DFT results

At the PBEsol+D3(BJ) level, rhombohedral Ca4In3Mg [R-3m, #166] (remark: doubtful: it includes the strain energy of another functional's geometry) shows a formation energy of -0.44 eV/atom.
According to vdW-DF2, a niobium-on-zirconium substitution (NbZr) in monoclinic Br2Se2Zr [C2/m, #12] (on 1 of 10 sublattice sites) has a net spin moment of the cell of 1.003 μB and a largest spin moment on one atom of 0.562 μB.